{"formula": "La2Co3RuAs4", "sg": "#115", "xc": "r²SCAN", "electrons per atom (filled shells, La 5d)": 2.3, "electrons per atom (filled shells, La 4f)": 0.2, "band centre from the Fermi level (filled shells, La 4f) [eV]": -1.92, "electrons per atom (filled shells, Co 3d)": 8.0, "band centre from the Fermi level (filled shells, Co 3d) [eV]": -1.69, "electrons per atom (filled shells, Ru 4d)": 7.5}
{"formula": "ZnV2O4", "sg": "#1", "xc": "r2SCAN+U", "formation energy [eV per atom]": -2.24}
{"formula": "CoRh2Ir2", "sg": "#71", "xc": "r²SCAN", "largest spin moment within a sphere [μB]": 1.93}
{"formula": "BaVO3Cl", "sg": "#62", "xc": "r²SCAN", "mean Bader charge (Ba) [e]": 1.66, "mean Bader charge (V) [e]": 2.27, "mean Bader charge (O) [e]": -1.05, "mean Bader charge (Cl) [e]": -0.78}
{"formula": "ZrAgGa", "sg": "#189", "xc": "r²SCAN", "volume [Å³ per atom]": 18.2}
{"formula": "Ca4FeNi2C5", "sg": "#12", "xc": "r²SCAN", "bulk modulus [GPa]": 81}
{"formula": "Au9InBi2", "sg": "#2", "xc": "r²SCAN", "quadrupole coupling size (Bi) [MHz]": 141, "highest NQR line (Bi) [MHz]": 23.4}
{"formula": "LuCuS2", "sg": "#62", "xc": "r2SCAN shifted to the HSE06 gap", "refractive index at 589 nm (along a)": 2.67, "refractive index at 589 nm (along b)": 2.83, "refractive index at 589 nm (along c)": 2.84}
{"formula": "Ag2AuF", "sg": "#123", "xc": "r²SCAN", "colour CIELAB (L*)": 80, "colour CIELAB (a*)": 6, "colour CIELAB (b*)": 28, "colour CIELAB (C*)": 28}
{"formula": "SrY3V4O16", "sg": "#115", "xc": "r²SCAN", "field gradient Vzz (Sr) [×10²¹ V/m²]": 3.37, "field gradient's asymmetry (Sr)": 0.00, "quadrupole coupling size (Sr) [MHz]": 24.8, "highest NQR line (Sr) [MHz]": 4.14}
{"formula": "Sc6IrGa3", "sg": "#11", "xc": "r²SCAN", "electrons per atom (filled shells, Ga 4p)": 2.6, "band centre from the Fermi level (filled shells, Ga 4p) [eV]": -2.33}
{"formula": "Zr8Ga4CN3", "sg": "#164", "xc": "r²SCAN", "permittivity at 633 nm (ε1)": 4.4, "permittivity at 633 nm (ε2)": 21}